DFT results

Task: estimate the optB88-vdW//rev-vdW-DF2 result for CH2CHC(C)O adsorbed on Mo(321) (remark: the same calculation in rev-vdW-DF2 missed its lab check).
Answer: ΔE_form with CH4, H2O and H2 gases as the energy reference 2.22 eV

Q: What does DD-PBE0 on HSE06 geometries give for interstitial Nb in diamond cubic Si (Fd-3m) (charge +2, spin 3/2, about Td symmetry, nucleus: Si with 4 Si at 2.36 Å, 9.73 Å from the atom with the most spin, mean of 12 alike) (remark: sensitive to the k-mesh)?
A: The net unpaired spin inside the atomic Voronoi polyhedron is 0.004 electrons.

Q: What does DD-PBE0 on HSE06 geometries give for interstitial Ti in 4H-SiC (P63mc) (4H polytype, charge +1, spin 3/2, about C3v symmetry, nucleus: C with 4 Si at 1.84 to 1.98 Å and 1 Ti at 2.12 Å, 2.12 Å from the atom with the most spin, mean of 3 alike)?
A: The A_iso(¹³C) is -2.17 MHz, the anisotropic ¹³C HFC A_aniso (A∥ = A_iso + 2A_aniso) is -1.27 MHz and the net unpaired spin inside the atomic Voronoi polyhedron is 0.141 electrons.

Task: estimate the HSE result for nitrogen substituting for oxygen in amorphous Ga2O3 (O site, first coordination shell in the undefected structure: 3 Ga at 1.83, 1.91, 1.92 Å) (remark: a learned potential made the glass; not checked against measurements, and a related check on crystals missed; one site in one model).
Answer: E(+/−) - E_VBM 1.68 eV

Q: What does r2SCAN with semicore states give for an O atom (bonded to 1 In, 1 Ga and 2 Zn at 1.94 to 2.16 Å) in low-density amorphous InGaZnO4 (5.24 g/cm³) (sample 1, generated by quenching, no defect introduced) (remark: such values missed their lab check; a learned potential made the glass; the sign means little, as η is near 1)?
A: The NQCC C_Q for ¹⁷O is 2.80 MHz.

Q: What does PBE0-D3(BJ) on r2SCAN+rVV10 geometries give for the reaction Si-CH3 + NH3 → Si-NH2 + CH4 of one molecule with one Si-CH3 bond in non-crystalline SiCN hydrogenated to 39 at.% H (cell formula Si36N22C28H54) (at a typical Si–C linkage of 1.87 Å, target Si bonded to 2 N and 2 C, leaving C to 3 H and 1 Si, with Si–C–X angles of 110°, 111° and 113°) (remark: the same calculation in r2SCAN+rVV10 missed its lab check on reaction energies; the glass is a bond-switching model)?
A: The energy change on reaction (starting from the free gas and the empty glass, by-product lost to the gas phase, negative if energetically favoured) is -0.68 eV.

Task: estimate the scalar-relativistic r2SCAN result for an isolated pair of neutral Co and Ru atoms (lowest electronic state found).
Answer: E_HOMO at R = 1.3 Å -3.37 eV, E_HOMO at R = 1.4 Å -3.42 eV, E_HOMO at R = 1.5 Å -4.04 eV, E_HOMO at R = 1.6 Å -3.88 eV, E_HOMO at R = 1.8 Å -4.45 eV and E_HOMO at R = 2 Å -4.17 eV

Task: estimate the ωB97M-V//ωB97X-D3(BJ) result for gaseous SiF3(NH3)⁻ (in loosely held pieces, anion of: amminetrifluorosilicon).
Answer: spin degeneracy of the electronic ground state 1

Q: What does HSE06 at r2SCAN's lattice give for a pair made of a vacant Si site and a P-for-Si substitution in β-N4Si3 (No. 176) (charge -3, Cs symmetry, local vibrational mode: the 2nd highest of 3 found about its light atoms, mostly of atoms other than the defect's P, in a phonon gap) (remark: its lab check passed, but had no case like this; further local modes may be missing)?
A: The harmonic vibrational frequency is 800 1/cm.

Q: What does CCSD(T)//ωB97X-D3(BJ) give for the gas-phase dissociative ionization e⁻ + nPrOH → nPr + OH⁺ + 2 e⁻ (parent molecule: 1-propanol)?
A: The 0 K thermochemical threshold energy is 16.90 eV.

Q: What does transition-state theory on r2SCAN+rVV10 give for the reaction O-SiH(NMe2)2* → O-SiH(NMeCH2)* + HNMe2 (hydrogen transfer between ligands; following O-H* + SiH(NMe2)3 → O-SiH(NMe2)2* + HNMe2; the grafted Si is bonded to one O of the surface) on silanol-terminated SiO2(101) in the α-cristobalite structure, α_OH = 4.9 OH/nm² (single silanols only) (1.63 nm² surface cell) (remark: not checked against measurements; a lower path may exist)?
A: The log10(k/s⁻¹) at 100 °C is -21.1, the log10(k/s⁻¹) at 200 °C is -14.0, the log10(k/s⁻¹) at 300 °C is -9.3 and the log10(k/s⁻¹) at 400 °C is -6.1.

Q: What does transition-state theory with Eckart tunneling on PBE0-D3(BJ)//ωB97X-D3(BJ) give for the formation of WOF3 and CH3F from WOF4 and CH3 via gas-phase abstraction (remark: not checked against measurements; strong spin-orbit coupling is left out)?
A: The log10 of the bimolecular rate constant in cm³/(molecule·s) at 100 °C (high-pressure limit) is -23.5, the log10 of the bimolecular rate constant in cm³/(molecule·s) at 200 °C (high-pressure limit) is -21.1, the log10 of the bimolecular rate constant in cm³/(molecule·s) at 300 °C (high-pressure limit) is -19.6 and the log10 of the bimolecular rate constant in cm³/(molecule·s) at 400 °C (high-pressure limit) is -18.5.

Q: What does ωB97M-V/C-PCM//B3LYP-D4 give for the splitting of the Si–F bond in Si(SiH3)3–F (a cluster mimicking Si after halogen-based etching) on reaction with H3PO4 under aqueous conditions (extra explicit waters: 3, etchant: 1 M, mechanism: associative) (remark: this method missed its lab check; the change with temperature is unreliable)?
A: The log10 of the Eyring rate constant per bond (s⁻¹) at 80 °C and 1 M etchant is 1.5 and the log10 of the Eyring rate constant per bond (s⁻¹) at 160 °C and 1 M etchant is 1.7.

Task: estimate the PBEsol + Boltzmann transport with a constant mean free path result for fluorite-type CoSi2 (Fm-3m) (r2SCAN structure) (remark: the same calculation in r2SCAN missed its lab check).
Answer: weak-field ordinary Hall coefficient at 295 K 2.21 ×10⁻¹⁰ m³/C

Task: estimate the GGA-PBEsol result for non-polar orthorhombic (Pbcn) HfO2 with Al on 3.12% of the cation sites and Ta on 3.12% of the cation sites (stress-free, one quasi-random Hf30AlTaO64 cell) (remark: not checked against measurements).
Answer: pseudocubic lattice parameter, shortest axis 4.887 Å, length of the middle pseudocubic axis 5.179 Å and longest cell edge in the pseudocubic setting 5.696 Å

Task: estimate the r²SCAN result for oxygen vacancy in 2:3:1 amorphous In-Ga-Zn oxide (In:Ga:Zn cation ratio) (avg. over sites) (remark: a learned potential made the glass; not checked against measurements).
Answer: lowest single-hop migration barrier of the vacancy in charge state +2 0.65 eV

Q: What does r²SCAN give for an O atom (bonded to 2 In and 2 Zn; 3.68 Å from the defect) at an O vacancy holding two H (charge +2; as one H on metal and a hydroxyl; the missing O was bonded to 3 In and 1 Zn; nearest metals Zn at 1.9 Å, In at 2.0 Å, In at 2.3 Å, In at 2.9 Å and Zn at 3.7 Å) in amorphous indium gallium zinc oxide with an atomic ratio of In:Ga:Zn = 1:1:2 (remark: such values missed their lab check; a learned potential made the glass)?
A: The NQCC C_Q for ¹⁷O is -2.41 MHz and the η_Q is 0.18.

Task: estimate the HSE result for near-interface oxygen vacancy in a-Al2O3/a-InGa3Zn2O8 (z = 3.9 Å into a-InGa3Zn2O8 (z = 0 at interface 2), bonding neighbors: 2 Ga, 1 Zn) (remark: one site in one model; this method missed its lab check).
Answer: A_iso(69Ga) of the atom with the highest spin population, q = +1 1647.9 MHz

Q: What does RPBE on rescaled r2SCAN geometries give for a self-supporting film (orientation (0001), thickness 0.8 nm) of MoP (No. 187) (5 atomic layers, Mo-terminated on both sides, T = 300 K, transport along [1-100]) (remark: not checked against measurements; functionals differ widely on its moments)?
A: The ballistic conductance per unit width at E − E_F = -0.2 eV is 9.40 G₀/nm, the ballistic conductance per unit width at E − E_F = -0.1 eV is 9.49 G₀/nm, the ballistic conductance per unit width at E − E_F = +0.1 eV is 8.43 G₀/nm and the ballistic conductance per unit width at E − E_F = +0.2 eV is 6.62 G₀/nm.

Task: estimate the r²SCAN result for Ru(hcp)(0001) / a-Ta2ON, about 10 Å, melt-quenched / Ru(hcp)(0001) (ensemble mean of 3 small samples, stack listed upward from the bottom, close-packed rows parallel) (remark: this method missed its lab check; a learned potential made the glass).
Answer: unrelaxed work of separation at the weakest rigid cut 3.81 J/m² and work of separation after relaxation at the weakest rigid cleavage plane 2.27 J/m²

Q: What does PBE0-D3(BJ)//ωB97X-D3(BJ) give for the dissociation of an isolated IrO2(OH) molecule into IrO(OH) and O⁻ upon capture of a free electron (remark: not checked against measurements)?
A: The 0 K thermochemical threshold energy is 3.14 eV.

Task: estimate the RPA@PBEsol//r2SCAN+rVV10 result for EtOH adsorbed on fluorinated α-Al2O3(0001), with 15.3 bridging F per nm² (adsorbed as the whole molecule, 0.73 per square nanometre) (remark: not checked against measurements).
Answer: binding energy to the surface (negative if bound) -0.18 eV

Q: What does PBEsol ΔSCF on r2SCAN+rVV10 geometries give for a Cl atom (bonded to Hf, and to Ir of the surface; one of 3 alike) of intact adsorbed HfCl4 on uncovered (111) face of iridium (coverage 0.98 × 10¹⁴ cm⁻²) (remark: not checked against measurements)?
A: The Cl 2p3/2 CLS vs. Hf-bonded Cl in gas-phase HfCl4 (WF of the adsorbate-free surface added) is -2.07 eV.

Task: estimate the ωB97X-D3(BJ) result for the oxidative addition reaction RhH(CO)3 + HI → RhH2I(CO)3 in the gas phase (remark: the path may end in a higher isomer of the product).
Answer: separation in the product of the iodine and hydrogen atoms whose bond was cleaved 4.26 Å, Mayer bond order (MBO) of the cleaved I–H bond in the product 0.07, length of the newly formed Rh–I bond in the product 2.70 Å, MBO of the newly formed Rh–I bond in the product 0.86, length of the newly formed Rh–H bond in the product 1.57 Å and MBO of the newly formed Rh–H bond in the product 0.85